DFT results

formula & space group & system & theory & remark & E_f [eV] \\
\hline
AlPtIr2Mo12 & Pmm2, #25 & neutral iridium-on-molybdenum antisite defect (next to 4 Ir and 10 Mo), 32-atom supercell, referenced to the pure elements & r2SCAN+D3(BJ)-ATM+SOC & doubtful: it includes the strain energy of another functional's geometry & -0.27 \\
AlLi5S4 & P21/m, #11 & neutral aluminum-on-sulfur antisite defect (site 2 of 3), 40-atom supercell, referenced to the pure elements & r2SCAN+rVV10 & - & 6.58 \\
ordered Zr0.5Ti0.5Au3 & C2/m, #12 & neutral zirconium vacancy defect, 32-atom supercell, referenced to the pure elements & PBEsol & - & 2.88 \\
La4SbN2 & P21/m & neutral Sb vacancy, 28-atom cell, from the pure elements & PBEsol & - & 3.21 \\